Simulation summary

| crystal | method | remark | activation enthalpy at 298 K (one step) [kJ/mol] |
|---|---|---|---|
| the gas-phase reaction Cd(OEt)2 → CdH(OEt) + MeCHO | r²SCAN-D4//PBE0-D3(BJ) | not checked against measurements | 127.2 |